DFT results

tetragonal In$_{7}$AuSr$_{2}$ (space group P4mm, #99), In$_{\mathrm{Sr}}^{0}$ defect (next to 4 Au and 12 In), 30-atom cell, from the pure elements | PET-MAD-S 1.6 (machine-learned potential) | formation energy 2.45 eV
trigonal AsP (space group P3m1, #156), V$_{\mathrm{P}}^{0}$ defect, 36-atom cell, As-rich | SCAN+rVV10 (remark: doubtful: it includes the strain energy of another functional's geometry) | formation energy 1.71 eV
shandite (Pb$_{2}$Ni$_{3}$S$_{2}$), V$_{\mathrm{S}}^{0}$ defect, 28-atom cell, from the pure elements | LDA | formation energy 2.90 eV
tetragonal ZnAuYLa (space group P4mm, #99), V$_{\mathrm{Y}}^{0}$ defect, 32-atom cell, from the pure elements | PBEsol | formation energy 1.78 eV
LuCuAl (space group P31m), neutral Al-on-Cu antisite (6-fold site), 27-atom cell, from the pure elements | PBEsol (remark: doubtful) | formation energy 0.56 eV
tetragonal Pt$_{2}$BaP (space group I4$_{1}$/amd, #141), Pt$_{\mathrm{P}}^{0}$ defect, 32-atom cell, from the pure elements | PBEsol | formation energy 2.07 eV
Sr2Ni4SnSb3 (space group P-4m2), neutral Sn-on-Ni antisite (site 1 of 3), 30-atom cell, from the pure elements | PBEsol | formation energy 1.29 eV
rhombohedral GaIn$_{2}$Sc$_{2}$N$_{5}$ (space group R3m, #160), V$_{\mathrm{Sc}}^{0}$ defect (site 1 of 2), 30-atom cell, from the pure elements | MACE-MPA-0 (machine-learned potential) | formation energy 6.07 eV
triclinic Al$_{3}$Cu$_{3}$Pt$_{4}$ (space group P1, #1), V$_{\mathrm{Cu}}^{0}$ defect (next to 2 Al, 4 Cu and 5 Pt), 30-atom cell, from the pure elements | PBEsol | formation energy 1.31 eV
CdHg2Zn3S6 (space group P3m1), neutral Cd interstitial, 48-atom cell, from the pure elements | r2SCAN+D3(BJ) | formation energy 0.86 eV
orthorhombic Zn$_{5}$Mg$_{2}$Te$_{7}$ (space group Imm2, #44), V$_{\mathrm{Mg}}^{0}$ defect, 28-atom cell, from the pure elements | r2SCAN | formation energy 3.82 eV
hexagonal Ga$_{9}$Fe$_{2}$La (space group P6/mmm, #191), V$_{\mathrm{Fe}}^{0}$ defect, 24-atom cell, from the pure elements | HSE06 (remark: doubtful: it includes the strain energy of another functional's geometry) | formation energy -0.33 eV
C3Se2Cl4 (space group P21/m), neutral Cl vacancy (site 3 of 3), 36-atom cell, from the pure elements | rVV10 | formation energy 2.74 eV
monoclinic SnAgYTe$_{3}$ (space group P2$_{1}$/m, #11), V$_{\mathrm{Ag}}^{0}$ defect, 24-atom cell, from the pure elements | PET-OMAD-S (machine-learned potential) | formation energy 0.56 eV
rhombohedral NpB$_{2}$C (space group R$\bar{3}$m, #166), B$_{\mathrm{C}}^{0}$ defect, 24-atom cell, from the pure elements | PBEsol | formation energy 0.81 eV
trigonal Bi$_{2}$PdY$_{6}$ (space group P31m, #157), V$_{\mathrm{Y}}^{0}$ defect (11-fold site), 27-atom cell, from the pure elements | r2SCAN | formation energy 1.64 eV